AcOH (R-3m), (10-10) surface, 4.8 Å film / LDA (remark: doubtful: it includes the strain energy of another functional's geometry) / specific surface energy: 1.2 J m⁻²